{"formula": "InSe3", "sg": "P1", "case": "(011) slab", "xc": "r²SCAN+rVV10", "surface energy [J/m2]": 0.18}
{"formula": "Mg2MnF6", "sg": "P-31m", "case": "(11-20) surface", "xc": "r²SCAN+U", "surface energy [J/m2]": 0.77}
{"formula": "CaTaO2N", "sg": "Pna21", "case": "(001) slab", "xc": "r2SCAN", "surface energy [J/m2]": 1.09}
{"formula": "Ca2Al7", "sg": "R-3m", "case": "(11-29) slab", "xc": "r2SCAN", "surface energy [J/m2]": 0.86}
{"formula": "Rb2PbO3", "sg": "Cmc21", "case": "(311) slab", "xc": "r²SCAN+rVV10", "surface energy [J/m2]": 0.56}
{"formula": "Th2Ag2Zn15", "sg": "R-3m", "case": "(0001) surface", "xc": "r2SCAN", "surface energy [J/m2]": 1.19}
{"formula": "BeGa2S4", "sg": "I-42m", "case": "(102) slab", "xc": "r2SCAN", "surface energy [J/m2]": 0.63}
{"formula": "BaCuBr3", "sg": "Pnma", "case": "(001) surface", "xc": "r²SCAN+rVV10", "surface energy [J/m2]": 0.19}
{"formula": "La2SnSe5", "sg": "Pbam", "case": "(201) surface", "xc": "r²SCAN+rVV10", "surface energy [J/m2]": 0.64}
{"formula": "Ba2NiSn6", "sg": "P-3m1", "case": "(21-30) slab, spin-restricted", "xc": "r2SCAN", "surface energy [J/m2]": 0.42}
{"formula": "KYbSe2", "sg": "R-3m", "case": "(0001) slab", "xc": "r²SCAN+rVV10", "surface energy [J/m2]": 0.62}
{"formula": "CaB2C2", "sg": "I4/mcm", "case": "(001) slab", "xc": "r²SCAN+rVV10", "remark": "may be polar", "surface energy [J/m2]": 2.05}
{"formula": "PbGeSe2", "sg": "Pmc21", "case": "(100) slab", "xc": "r²SCAN+rVV10", "surface energy [J/m2]": 0.48}
{"formula": "PbHfS3", "sg": "Pnma", "case": "(103) slab", "xc": "r²SCAN+rVV10", "remark": "perhaps lowered by a distortion", "surface energy [J/m2]": 0.40}
{"formula": "ZnAu2O4", "sg": "I41/amd", "case": "(001) slab", "xc": "r²SCAN+U+rVV10", "remark": "may be polar", "surface energy [J/m2]": 0.96}
{"formula": "La2TlN", "sg": "Cmcm", "case": "(130) slab", "xc": "r2SCAN", "surface energy [J/m2]": 0.79}
{"formula": "Cs2GeTe4", "sg": "Pnma", "case": "(101) surface", "xc": "r²SCAN+rVV10", "surface energy [J/m2]": 0.25}
{"formula": "Sc2SnO5", "sg": "C2/c", "case": "(110) slab", "xc": "r2SCAN", "surface energy [J/m2]": 1.12}
{"formula": "LaNi2Rh3", "sg": "P6/mmm", "case": "(10-10) slab, spin-restricted", "xc": "r2SCAN", "surface energy [J/m2]": 2.00}
{"formula": "Sb2OS2", "sg": "P4/nmm", "case": "(001) surface", "xc": "r²SCAN+D4", "surface energy [J/m2]": 0.22}
{"formula": "Ag2HgSiTe4", "sg": "I-42m", "case": "(001) slab, same facet, different termination", "xc": "r²SCAN+rVV10", "remark": "may be polar", "surface energy [J/m2]": 0.87}
{"formula": "Ni7Ge", "sg": "Fm-3m", "case": "(331) slab", "xc": "r2SCAN", "surface energy [J/m2]": 2.22}
{"formula": "spinel CdAl2Se4", "case": "(311) slab", "xc": "r2SCAN", "surface energy [J/m2]": 0.46}
{"formula": "Sr2BeP2", "sg": "Cmc21", "case": "(011) slab", "xc": "r2SCAN", "surface energy [J/m2]": 0.82}